Ca₉Sn₃O₂ (calcium tin oxide) [P-3m1, #164], V_{Sn}⁰ (site 2 of 2), vs. pure elements, 28 atoms/cell by DFT (r2SCAN) → formation energy 4.17 eV
Y₂Pt₈P (yttrium platinum phosphide) [Cm, #8], V_{Pt}⁰ (site 2 of 5), vs. pure elements, 33 atoms/cell by DFT (r2SCAN) → formation energy 1.91 eV
ordered Mg₀.₂₅Cd₀.₁₂₅Zn₀.₆₂₅O [P3m1, #156], Znᵢ⁰, vs. pure elements, 48 atoms/cell by MACE-MPA-0 (machine-learned potential) → formation energy 1.54 eV
SrMg₄Ge₃ (strontium magnesium germanide) [P4/mmm, #123], V_{Ge}⁰ (8-fold site), vs. pure elements, 32 atoms/cell by DFT-PBEsol → formation energy 2.00 eV
Rb₂ZrBr₆ (rubidium zirconium bromide) [I4/m, #87], V_{Br}⁰ (5-fold site), vs. pure elements, 36 atoms/cell by SevenNet-0 (machine-learned potential) → formation energy 1.78 eV
Al₆NP₄As [Pm, #6], N_{P}⁰ (site 1 of 4), vs. pure elements, 24 atoms/cell by PET-OMAD-S+D3(BJ) (machine-learned potential) → formation energy -0.04 eV
PbP2O6 [P21/c], neutral H interstitial, 72-atom cell, from the pure elements by PET-OMat-S (machine-learned potential) → formation energy -0.09 eV
Mn₂FeTaO₆ (manganese iron tantalum oxide) [R3, #146], Mn_{Fe}⁰, vs. pure elements, 40 atoms/cell by MS-B86bl (remark: doubtful: it includes the strain energy of another functional's geometry) → formation energy -0.92 eV
SrPd₃CuB (strontium palladium copper boride) [P6/mmm, #191], V_{B}⁰, vs. pure elements, 36 atoms/cell by hybrid DFT (HSE06) (remark: doubtful: it includes the strain energy of another functional's geometry) → formation energy 0.66 eV
Zr-Ni-Ag compound ZrNi₄Ag [F-43m, #216], V_{Zr}⁰, vs. pure elements, 24 atoms/cell by vdW-DF-C09 (remark: doubtful: it includes the strain energy of another functional's geometry) → formation energy 5.91 eV
In4Al4As3Sb5 [Fmm2], neutral Al vacancy (next to 2 As and 2 Sb), 32-atom cell, from the pure elements by DFT-PBEsol → formation energy 2.54 eV
Y₅C (yttrium carbide) [R-3m, #166], V_{C}⁰, supercell size: 24 atoms, chemical potential limit: Y-rich by BEEF-vdW (remark: doubtful: it includes the strain energy of another functional's geometry) → formation energy 0.40 eV
Ba₂GaSnAs (barium gallium tin arsenide) [P-1, #2], V_{Ba}⁰ (10-fold site), vs. pure elements, 30 atoms/cell by SevenNet-l3i5 (machine-learned potential) (remark: doubtful: a label or description may not fit the structure that was computed) → formation energy 2.83 eV
Ni₆BSi₂ [P31m, #157], V_{Ni}⁰ (13-fold site), vs. pure elements, 27 atoms/cell by PET-OMat-S (machine-learned potential) → formation energy 1.19 eV
Sc₃Ni₄Ge₂Si₂ [Immm, #71], Si_{Ge}⁰, vs. pure elements, 33 atoms/cell by DFT (LDA) (remark: doubtful: it includes the strain energy of another functional's geometry) → formation energy -0.01 eV
ordered Hg₀.₁₂₅Zn₀.₈₇₅S [Cm, #8], V_{S}⁰ (site 1 of 8), vs. pure elements, 32 atoms/cell by MACE-MPA-0 (machine-learned potential) → formation energy 3.82 eV
Ti-Mo-Al compound Ti₂MoAl [P4/mmm, #123], V_{Mo}⁰, vs. pure elements, 32 atoms/cell by r²SCAN+SOC → formation energy 2.61 eV
Zr₄InSiC₂ [P-6m2, #187], Si_{In}⁰, vs. pure elements, 32 atoms/cell by DFT-PBEsol → formation energy 0.07 eV
Ta₂W₃S₅Se₅ [Cm, #8], Wᵢ⁰, vs. pure elements, 30 atoms/cell by r²SCAN+D3(BJ) → formation energy 1.56 eV
In₇P₅Sb₂ [P1, #1], P_{Sb}⁰ (site 1 of 2), vs. pure elements, 28 atoms/cell by DFT-PBEsol → formation energy -0.31 eV
CaGa2SiN4 [I-42m], neutral Si vacancy, 32-atom cell, from the pure elements by DFT-PBEsol → formation energy 11.66 eV
NaCl-type ytterbium monophosphide, V_{Yb}⁰, supercell size: 32 atoms, chemical potential limit: Yb-rich by DFT-PBEsol → formation energy 6.03 eV
Co2NiCuAl4 [P4/mmm], neutral Ni vacancy, 32-atom cell, from the pure elements by BEEF-vdW (remark: doubtful: it includes the strain energy of another functional's geometry) → formation energy 1.08 eV
Zr-Ru-Rh compound Zr₃RuRh₂ [P4/mmm, #123], Rh_{Ru}⁰, vs. pure elements, 24 atoms/cell by optB86b-vdW (remark: doubtful: it includes the strain energy of another functional's geometry) → formation energy -0.18 eV
Ti₃Pt₂PdZn₂Al [Amm2, #38], Pt_{Zn}⁰, vs. pure elements, 27 atoms/cell by BEEF-vdW (remark: doubtful: it includes the strain energy of another functional's geometry) → formation energy -0.71 eV
Ca-Ti-Nb-Ir compound CaTiNbIr₂ [I-4m2, #119], V_{Ca}⁰, vs. pure elements, 25 atoms/cell by DFT (r2SCAN) → formation energy 3.64 eV
Na₂ScCrO₄ (sodium scandium chromium oxide) [P2/m, #10], V_{O}⁰ (6-fold site), vs. pure elements, 32 atoms/cell by hybrid DFT (HSE06) → formation energy 6.08 eV
Sr-Ca-Cu compound Sr₂CaCu₂ [P4/mbm, #127], Arᵢ⁰, vs. pure elements, 30 atoms/cell by SG4 (remark: doubtful: it includes the strain energy of another functional's geometry) → formation energy 2.60 eV
Ni-Cu-Al compound Ni₃CuAl₂ [P4/mmm, #123], V_{Ni}⁰ (next to 8 Al and 6 Ni), vs. pure elements, 24 atoms/cell by BLYP (remark: doubtful: it includes the strain energy of another functional's geometry) → formation energy 0.58 eV
Ta5Ru6Pt [C2/m], neutral Ta vacancy (site 2 of 3), 24-atom cell, from the pure elements by hybrid DFT (HSE06) (remark: doubtful: it includes the strain energy of another functional's geometry) → formation energy 3.79 eV
Pb₄Cd₃S₇ (lead cadmium sulfide) [Cm, #8], Hᵢ⁰, vs. pure elements, 42 atoms/cell by PET-MAD-S 1.6 (machine-learned potential) → formation energy 1.02 eV
Mo₃VS₆Se₂ [Cm, #8], neutral vanadium interstitial, vs. pure elements, 24 atoms/cell by MACE-MPA-0 (machine-learned potential) (remark: doubtful: it includes the strain energy of another functional's geometry) → formation energy -0.31 eV